Calculated properties

Formula	Space group	Theory	Electron density-of-states effective mass [mₑ]	Electron effective mass in the lightest direction [mₑ]	Electron effective mass in the heaviest direction [mₑ]	Interband spacing to the next-higher band at the electron band edge [eV]	DOS effective mass md* for holes [mₑ]	Smallest principal effective mass of holes [mₑ]
AlSbO4	I41md	r2SCAN	0.33	0.30	0.36	2.41	1.45	1.33
alpha-MnSe	Fm-3m, No. 225	r²SCAN+rVV10	2.57	1.20	1.20	0.41	0.79	0.36